First-principles data

Within HSE06 hybrid DFT, the As_Al defect (next to 9 Al and 5 Ru) in Ru₂Al₃ (I4/mmm) (1/27 substitution) is found to have an energy of substitution of 0.32 eV.
A thin film exposing the (100) face of Ti₂MoAl₃ (thickness ≈ 8 Å, indices referred to the ordered cell, Si substituted for the outermost Al) was studied in DFT (PBEsol), where its DOS near EF (about ±0.2 eV) equals 0.653 states/eV per atom.
Sr₂Pd₅AuGa₂ (P4mm) was studied in MACE-MPA-0 (machine-learned potential), where its cell volume per atom equals 20.7 Å^3/atom.
Sr₂Ca₂S₃O (Imm2) was studied in r2SCAN meta-GGA (remark: doubtful: the cell and its end members may not have kept one structure), where its excess enthalpy over a mechanical mixture of I41/amd SrCaO₂ and I41/amd SrCaS₂ equals 117.8 meV atom⁻¹.
Within HSE06 hybrid DFT, the (10-10) surface of Mg3Y3Zn2Al (P-62m) (13.1 Å film) is found to have a DOS near EF (about ±0.2 eV) of 0.644 states/eV per atom.
Within HSE06 hybrid DFT, a 2D slab of MnPt₃O₈ (R3̄m) (1L nanosheet) (remark: not the ground state) is found to have a maximum local spin moment of 2.917 μB.
The Tl_In defect (2-fold site) in In₂SnBi₂ (C2/m) (1/12 substitution) was studied in DFT-LDA (remark: doubtful), where its DOS near EF (about ±0.4 eV) equals 0.441 states/eV per atom.
The Cl_O defect in SrRu₂O₆ (P3̄1m) (1/18 substitution) was studied in MS1, where its total magnetization of the cell equals 5.001 μB and its maximum local spin moment equals 1.769 μB.
The (101̄0) face of PdAuSb₂ (P3̄m1) (t_film = 14.7 Å) was studied in MACE-MPA-0 (machine-learned potential), where its surface energy equals 0.45 J m⁻².
The P_In⁰ defect in Pt₄InP (P4/mmm) (24-site supercell, all Δμ = 0 relative to the elemental phases) was studied in LAK (remark: doubtful: it includes the strain energy of another functional's geometry), where its energy of formation equals 1.30 eV.
SrLaRh₅As₂ (P4/mmm) was studied in WC, where its DOS near EF (about ±0.4 eV) equals 0.511 states/eV per atom.
Within HSE06 hybrid DFT, Al substituting for Pt (7-fold site) in Nb4Pt5Sn5 (P1) (1 in 10) (remark: doubtful: it includes the strain energy of another functional's geometry) is found to have an energy of substitution of 3.98 eV.